Computed values

Within DFT (r2SCAN), Re-Al divacancy in Re₂Al (space group I4/mmm) (remark: not checked against measurements; a lower path may exist; uses lower magnetic states in which it wasn't relaxed) is found to have a saddle-point volume minus initial-state volume for a basal-plane jump of 3.9 Å3, a Vineyard prefactor of the jump rate, basal-plane hop of 11 THz and a magnitude of the imaginary frequency at the saddle point for basal-plane migration of 2.1 THz.
Within PBE0-D3(BJ)//ωB97X-D3(BJ), the gas-phase dissociative electron attachment e⁻ + tmeda → CH2NMe2⁻ + CH2NMe2 (parent molecule: tetramethylethylenediamine) (remark: not checked against measurements) is found to have a thermodynamic threshold (T = 0 K) of 3.27 eV.